At the DFT-HSE06 level, Ca<sub>4</sub>O<sub>9</sub>Ta<sub>2</sub> [P6<sub>3</sub>/m] shows a formation energy of -3.1 eV per atom.
According to DFT-HSE06, Ag10PtAu [Fmmm] (+3% biaxial strain in the (100) plane) has a density of states within about 0.4 eV of the Fermi level of 0.240 states/eV per atom and a mean in-plane stress, positive in tension of 4.439 GPa.
At the DFT-r2SCAN level, Ti3TaC [Pm-3m] shows a volume of 15 Å³ per atom.
According to DFT-r2SCAN, BaGaMg [P4/nmm] has a volume of 31 Å³ per atom.
According to DFT-HSE06, ordered CaCu<sub>2</sub>Te<sub>1.5</sub>Se<sub>0.5</sub> [Cm] (at 1.5 GPa) has a calculated smallest direct gap of 1.661 eV.
According to r2SCAN+rVV10, PtSi<sub>3</sub>Sr [I4mm] (at 5 GPa) has a density of states within about 0.2 eV of the Fermi level of 0.269 states/eV per atom.
According to DFT-r2SCAN, AlH<sub>5</sub>Rb<sub>2</sub> [P4/mmm] has a static dielectric constant of 7.
According to MACE-MPA-0+D3(BJ) (machine-learned potential), calcium thioaluminate (CaAl<sub>2</sub>S<sub>4</sub>) [R-3m] has a shear modulus (Hill average) of 19.67 GPa, a Young's modulus (Hill average) of 50.06 GPa, an elastic constant C11 of 87.99 GPa, an elastic constant C12 of 41.29 GPa, an elastic constant C13 of 17.28 GPa and an elastic constant C33 of 39.66 GPa.
At the r2SCAN+SOC level, W8NbMo [P-1] (remark: doubtful) shows a density of states within about 0.2 eV of the Fermi level of 0.400 states/eV per atom.
At the optB86b-vdW level, PtFe2Ni [R-3m] shows a net magnetic moment of 1.6 μB per atom.
At the DFT (LDA) level, AlNaSe<sub>2</sub> [I-42d] shows a hole mass (harmonic mean over directions) of 0.540 m_e.
At the SCAN+rVV10 level, α-tin monosulfide (-0.75% [010] uniaxial strain) shows a uniaxial stress, positive in tension of -0.761 GPa.
At the DFT-PBEsol level, AlIn<sub>2</sub>Mg [I-4m2] (+3% biaxial strain parallel to (001)) (remark: doubtful) shows an energy relative to the unstrained cell of 5.573 meV/atom.
According to AM05, C15 Cr<sub>2</sub>Nb [Fd-3m] (remark: without LO-TO splitting) has a highest zone-center phonon frequency of 413 cm⁻¹.
According to HSE12s, MnFe2Ni [I4/mmm] has a net magnetic moment of 2.9 μB per atom.
At the DFT-PBEsol level, LiNaGa2S4 [I-4] shows a formation energy of -1.0 eV per atom.
At the DFT-PBEsol level, Pb5SSe2Te2 [R3m] shows a volume of 30 Å³ per atom.
According to DFT-r2SCAN, SrVO2 [R-3m] (remark: not the ground state) has a lowest optical phonon at the zone centre (negative if imaginary) of 159.8 cm⁻¹.
According to DFT-PBEsol, Al<sub>2</sub>BInN<sub>4</sub> [P-42m] (at 10 GPa) has a calculated band gap of 2.2 eV.
According to MACE-MPA-0+D3(BJ) (machine-learned potential), thortveitite (scandium disilicate) (-0.5% [001] uniaxial strain) has an energy relative to the unstrained cell of 0.148 meV/atom and a uniaxial stress, positive in tension of -0.815 GPa.
At the HISS level, CuHg<sub>2</sub>InSe<sub>4</sub> [I-4] (+0.5% biaxial strain parallel to (001)) shows a calculated smallest direct gap of 0.706 eV, an energy relative to the unstrained cell of 0.273 meV/atom and a mean in-plane stress, positive in tension of 0.339 GPa.
At the DFT-HSE06 level, TiRu2NiAl2 [Cmmm] shows a volume of 13 Å³ per atom.
According to vdW-DF3-opt2, TiTaSb [I4/mmm] has a formation energy of -0.3 eV per atom.
According to optB88-vdW, ordered In<sub>0.5</sub>Ga<sub>0.5</sub>Se<sub>0.5</sub>Te<sub>0.5</sub> [P3m1] (-1% biaxial strain parallel to (0001)) has a volume of 31 Å³ per atom.